DFT results

crystal; symmetry; system; functional; remark; result
Dy2O3; Ia-3; interstitial Ni; r²SCAN; -; "nearest-neighbour distance dNN of Ni (neighbour: O), charge +4 1.95 Å; nearest-neighbour distance dNN of Ni (neighbour: O), charge +3 1.95 Å; nearest-neighbour distance dNN of Ni (neighbour: O), charge +2 2.16 Å; nearest-neighbour distance dNN of Ni (neighbour: O), charge 0 1.81 Å"
rutile GeO2; P42/mnm; interstitial Ni; HSE; this charge state isn't settled; "nearest-neighbour distance dNN of Ni (neighbour: O), charge +3 1.75 Å; nearest-neighbour distance dNN of Ni (neighbour: O), charge +2 1.85 Å; nearest-neighbour distance dNN of Ni (neighbour: O), charge +1 1.82 Å"